* interface of AlSb with InSb0.125As0.875, strained to Al0.625Ga0.375Sb (001): HSE06 + spin-orbit coupling electron barrier from the first layer into the second -1.43 eV, hole barrier from the first layer into the second 0.0443 eV, calculated first layer's gap 1.51 eV, calculated second layer's gap 0.128 eV
* interface of ZnO with Zn0.6875Mg0.3125O, strained to GaN (0001): HSE06 + spin-orbit coupling electron barrier from the first layer into the second 0.417 eV, calculated first layer's gap 2.46 eV, calculated second layer's gap 3.14 eV
* interface of AlAs with Al0.625In0.375P, strained to GaAs (001): HSE06 + spin-orbit coupling electron barrier from the first layer into the second -0.0865 eV, hole barrier from the first layer into the second 0.256 eV, calculated first layer's gap 1.97 eV, calculated second layer's gap 2.14 eV
* interface of Hg0.0625Zn0.9375S0.1875Te0.8125 with Hg0.5Mg0.5S0.5625Se0.4375, strained to InP (001): HSE06 + spin-orbit coupling electron barrier from the first layer into the second -1.03 eV, hole barrier from the first layer into the second 1.03 eV, calculated first layer's gap 1.73 eV, calculated second layer's gap 1.74 eV
* interface of AlP0.625As0.375 with Al0.375Ga0.625As0.8125P0.1875, strained to AlP0.625As0.375 (001): HSE06 + spin-orbit coupling electron barrier from the first layer into the second 0.387 eV, hole barrier from the first layer into the second -0.649 eV, calculated first layer's gap 2.08 eV, calculated second layer's gap 1.82 eV
* interface of KTaO3 with BaTiO3, strained to Ba0.5Pb0.5Sn0.25Ti0.75O3 (001): a dielectric-dependent hybrid + spin-orbit coupling (remark: this method failed a lab check: barrier for electrons) electron barrier from the first layer into the second -0.194 eV
* interface of SrGe0.25Ti0.75O3 with AgTaO3, strained to SrGe0.25Ti0.75O3 (001): a dielectric-dependent hybrid + spin-orbit coupling (remark: this method failed a lab check: barrier for electrons) electron barrier from the first layer into the second 0.0330 eV
* interface of Ge with Sn0.03125Ge0.96875, strained to Si0.75Ge0.25 (001): HSE06 + spin-orbit coupling electron barrier from the first layer into the second -0.0221 eV, hole barrier from the first layer into the second -0.0684 eV, calculated first layer's gap 0.583 eV, calculated second layer's gap 0.493 eV